With r2SCAN+rVV10, we obtain for a surface Ru atom (bonded to 9 Ru, and to Cl of the adsorbate; level with the adsorbate-free surface's top heavy atom; one of 2 alike) beside intact adsorbed PCl3 on adsorbate-free Ru (0001) facet (coverage = 0.99/nm2) (remark: at best metastable, as a reacted form is lower) a shortest bond length Ru-Ru of 2.58 Å, a longest bond length Ru-Ru of 2.80 Å and a bond length Ru-Cl (to the adsorbate) of 2.51 Å.